DFT results

| compound | space group | case | functional | remark | result |
|---|---|---|---|---|---|
| hexagonal TiCo$_6$Ge$_6$ | P6/mmm, #191 | - | r²SCAN | - | bulk modulus B 188 GPa |
| Sr3Si2As4 | C2/c | - | r²SCAN+rVV10 | - | square root of the a-axis mean-square displacement of Sr at 298 K 0.102 Å; rms vibrational amplitude of Sr in the b direction at 298 K 0.099 Å; rms thermal displacement of Sr atoms parallel to c at 298 K 0.105 Å; square root of the a-axis mean-square displacement of Si at 298 K 0.086 Å; rms vibrational amplitude of Si in the b direction at 298 K 0.089 Å; rms thermal displacement of Si atoms parallel to c at 298 K 0.092 Å |
| monoclinic CaYCuTe$_3$ | P2$_1$/m, #11 | p-type carriers | r²SCAN + spin-orbit coupling | The undoped crystal's own electrons and holes change the coefficient by 10 μV/K or more up to 10¹⁸ per cm³ at 600 K and up to 10¹⁹ at 900 K, and the second set's often at heavier doping and lower temperature too. Those values, of which some even have their sign reversed, hang on the gap, and on giving electrons and holes the same relaxation time. r2SCAN usually makes a gap too narrow. HSE06 gives these bands a gap of 0.91 eV | absolute Seebeck coefficient S(T = 300 K) at doping level N = 1e+18 cm⁻³ 476 uV/K; absolute Seebeck coefficient S(T = 300 K) at doping level N = 1e+19 cm⁻³ 284 uV/K; absolute Seebeck coefficient S(T = 300 K) at doping level N = 1e+20 cm⁻³ 126 uV/K; absolute Seebeck coefficient S(T = 300 K) at doping level N = 1e+21 cm⁻³ 23 uV/K |
| rhombohedral ordered In$_{0.5}$Al$_{0.5}$As | R3m, #160 | - | r²SCAN+rVV10 and r²SCAN | - | mean longitudinal optical phonon energy 34 meV |